First-principles data

orthorhombic AlGa3P4 [No. 38], -1.5% isotropic strain within the (001) plane | GGA-PBEsol | maximum first-shell bond length around aluminum: 2.349 angstrom | lattice strain Δd/d_0 of the (001) planes: 1.383 %
rhombohedral ZnMgO2 [No. 166], uniaxial [0001] strain of +3% | GGA-PBE (remark: without LO-TO splitting) | top zone-centre optical mode: 508 1/cm
CoPtNi2Si4 [Pm], +1.6% uniaxial strain along [100] | GGA-PBE | volume: 12.9 Å3/atom
trigonal PtKS6I [No. 149] | GGA-PBEsol | unit-cell edge length a: 6.144 angstrom | lattice constant c: 7.396 angstrom | crystallographic density D_x: 3.801 g/cc | mean nearest-neighbour distance: 2.456 angstrom | shortest Pt–X distance (X in the first shell): 2.346 angstrom | maximum first-shell bond length around platinum: 2.346 angstrom
rhombohedral MnMg4O5 [No. 166], uniaxial [0001] strain of +0.8% | GGA-PBE | ⟨ε_⊥⟩: -0.144 %
hexagonal WTaTe4 [No. 187], -3% isotropic strain within the (0001) plane | r2SCAN meta-GGA | mean density of states in a window of roughly ±0.2 eV centred on E_F: 0.597 states/eV per atom
Ba4As3 [I-43d], -1.5% uniaxial strain along [001] | GGA-PBEsol | mean density of states in a window of roughly ±0.4 eV centred on E_F: 0.654 states/eV per atom | total energy per atom referenced to zero strain: 1.516 meV atom⁻¹ | uniaxial stress (tension positive): -0.886 GPa
tetragonal Cd2Sn2Se3Te [No. 123] | DFT-LDA | mean density of states in a window of roughly ±0.2 eV centred on E_F: 0.185 states/eV per atom